DFT results

Task: estimate the LDA result for La3AsS2 in Immm, orthorhombic (remark: doubtful: it includes the strain energy of another functional's geometry).
Answer: formation enthalpy -2.07 eV atom⁻¹

Task: estimate the MACE-MPA-0 (machine-learned potential) result for TiGeSi2O8 in Immm, orthorhombic (+1.6% (001) biaxial strain, out-of-plane dimension fixed).
Answer: energy relative to the unstrained structure 10.12 meV atom⁻¹ and ⟨σ∥⟩ (tension positive) 10.74 GPa

Task: estimate the WC result for ZrGeO4 in Cmmm, orthorhombic.
Answer: calculated energy gap 1.33 eV

Q: What does PET-OMAD-S (machine-learned potential) give for Cd4HgSTe4 in R3m?
A: The isotropic shear modulus μ (Hill approximation) is 13.58 GPa, the polycrystalline Young's modulus (Hill) is 36.82 GPa, the c11 is 64.17 GPa, the c12 is 32.37 GPa, the c13 is 29.66 GPa and the c33 is 72.21 GPa.

Q: What does mBEEF give for Ti3Sn in Pm-3n, cubic?
A: The density of electronic states g(E) within roughly 0.2 eV on either side of the Fermi level is 1.611 states/eV per atom.

Q: What does r²SCAN give for CaLaAgSeTe2 in Cmcm, orthorhombic (remark: doubtful: two programs disagree under PBEsol)?
A: The conduction-band effective mass is 0.91 m_e.

Q: What does BEEF-vdW give for Hf2Co in I4/mcm?
A: The lowest optical phonon frequency at Γ (imaginary shown as negative) is 74.65 cm-1.

Task: estimate the optPBE-vdW result for Na2ZnSiSe2S2 in C2.
Answer: calculated minimum direct band gap 2.584 eV

Task: estimate the r²SCAN result for Al2B4N3P3 in C222, orthorhombic (uniaxially strained by -1.5% along [100]) (remark: without LO-TO splitting).
Answer: top zone-centre optical mode 903 cm-1

Task: estimate the r²SCAN result for Mn3ZnC in Pm-3m, cubic (under biaxial strain of +1.2% in the (110) plane).
Answer: total magnetic moment per atom 1.98 μ_B/atom
As measured, unstrained Mn3ZnC (perovskite, Pm-3m) has a saturation moment per atom of 0.948 μB (ferromagnetic, per Mn atom).

Q: What does r²SCAN give for Pd (under biaxial strain of +0.75% in the (111) plane)?
A: The ab-plane ρ × λ is 4.691 10⁻¹⁶ Ω m², the c-axis resistivity scaling figure of merit (ρ0λ) is 4.097 10⁻¹⁶ Ω m², the energy relative to the unstrained structure is 1.272 meV atom⁻¹ and the ⟨σ∥⟩ (tension positive) is 1.818 GPa.

Task: estimate the PBEsol result for InCu3 in P-6m2.
Answer: volume per atom 14.3 Å3/atom